GLLB-SC predicts that monoclinic Ge2SeTe (space group #8) (remark: doubtful) has a hole conductivity effective mass (directional harmonic mean) of 0.254 mₑ.
DFT-r2SCAN gives tetragonal BaTiO3 (barium metatitanate) (space group #87) a hole conductivity effective mass (directional harmonic mean) of 2.242 mₑ.
rev-vdW-DF2 gives h-boron nitride (+2.4% uniaxial strain along [11-20], other dimensions held) (remark: doubtful) a hole conductivity effective mass (directional harmonic mean) of 1.010 mₑ.
PBEsol+D3 gives Sn2SSe3 (space group C2/m) (remark: doubtful) a hole conductivity effective mass (directional harmonic mean) of 0.705 mₑ.
DFT-PBE predicts that Mg3Cd3Zn2O8 (space group Pmm2) (-1.5% biaxial strain in the (001) plane) has a hole conductivity effective mass (directional harmonic mean) of 2.122 mₑ, a ΔE vs. the undeformed cell of 4.133 meV atom⁻¹ and a half-trace of the in-plane stress tensor (compression negative) of -3.746 GPa.
DFT-PBE predicts that orthorhombic silver lithium tantalum oxide AgLiTa2O6 (space group #65) (at 6 GPa) has a hole conductivity effective mass (directional harmonic mean) of 0.830 mₑ.
AM05 gives vacancy-ordered double perovskite rubidium hexachlorostannate(IV) (space group #225) (-3% uniaxial strain along [110]) (remark: doubtful) a hole conductivity effective mass (directional harmonic mean) of 1.544 mₑ.
optB88-vdW predicts that alpha-gallium sesquioxide (space group #167) (-3% biaxial strain in the (0001) plane) has a hole conductivity effective mass (directional harmonic mean) of 1.238 mₑ.
DFT-PBEsol gives orthorhombic MgHfO3 (magnesium hafnate) (space group #64) a hole conductivity effective mass (directional harmonic mean) of 1.422 mₑ.
DFT-PBE predicts that orthorhombic TiSiO4 (titanium orthosilicate) (space group #65) has a hole conductivity effective mass (directional harmonic mean) of 1.912 mₑ, a shear modulus (VRH average) of 142.8 GPa and a VRH Young's modulus of 355.6 GPa.
TPSS predicts that monoclinic AlGaB2N4 (space group #8) has a hole conductivity effective mass (directional harmonic mean) of 0.673 mₑ.
DFT-PBEsol predicts that tetragonal lead hafnium titanium oxide Pb2HfTiO6 (space group #123) (at 4.5 GPa) has a hole conductivity effective mass (directional harmonic mean) of 0.409 mₑ.
DFT-PBEsol predicts that YScAlN3 (space group C2/m) has a hole conductivity effective mass (directional harmonic mean) of 0.392 mₑ and a total-energy difference E − E(ordered Imm2) of -2.014 meV atom⁻¹.
optB88-vdW predicts that orthorhombic Ta3SbO10 (space group #25) (+2.4% uniaxial strain along [001]) has a hole conductivity effective mass (directional harmonic mean) of 2.264 mₑ.
DFT-PBE gives rhombohedral lanthanum yttrium aluminum oxide LaYAl2O6 (space group #155) (-1% biaxial strain in the (0001) plane) a hole conductivity effective mass (directional harmonic mean) of 1.672 mₑ, a ΔE vs. the undeformed cell of 3.251 meV atom⁻¹ and a half-trace of the in-plane stress tensor (compression negative) of -4.583 GPa.
DFT-PBEsol gives monoclinic SnSiO4 (space group #7) (+2% uniaxial strain along [010]) (remark: doubtful) a hole conductivity effective mass (directional harmonic mean) of 5.069 mₑ.